First-principles data

PtGeTe2Br2 (P3m1, #156) / HSE06 / theoretical bandgap 1.08 eV
magnesium alanate (P-3m1, #164) / G0W0@r2SCAN, before the exciton / theoretical G0W0 band gap without excitonic effects 7.72 eV
mercury(II) molybdate (C2/c, #15) / PBE / formation enthalpy -1.44 eV atom⁻¹
NiCr2Se4 (C2/m, #12) / r2SCAN+rVV10 / cell volume per atom 18.4 Å^3/atom
Na2CdZnSb2 (P21/m, #11) / PBE / cell volume per atom 26.0 Å^3/atom
(AsCl4)(BCl4) (P-42m, #111) / r2SCAN+D4 / cell volume per atom 27.8 Å^3/atom
CuVO4 (Imma, #74) / r2SCAN+U / theoretical smallest direct gap 0.87 eV
Fe2Co (I4/mmm, #139) / r2SCAN / maximum on-site magnetic moment 2.94 μ_B / μ_0M_s 2.51 T / abs((N_↑ − N_↓)/(N_↑ + N_↓)) at EF 14 % / energetic preference for ferromagnetism over the lowest-lying alternative ordering 279 meV per magnetic atom; vs experimental value: Fe2Co (phase not stated): saturation magnetisation = 2.43 T (298 K, saturation induction, approximate composition)
Ga5Al(BO3)6 (P-1) / DD-r2SCANH with spin-orbit coupling / theoretical bandgap 8.23 eV
Tm2TaOs3 (P63/mmc), no spin / PBE / volumetric mass density 16.20 g/cc / total density of states (TDOS) at EF 1.21 per eV per atom
CsLuSiS4 (P212121, #19) / DD-RSH-CAM with spin-orbit coupling / theoretical difference between the lowest direct and fundamental band gaps (E_dir − Eg) in DD-RSH-CAM 0.04 eV
Cr2UWO8 (P2, #3) / HSE06 / theoretical smallest direct gap 0.90 eV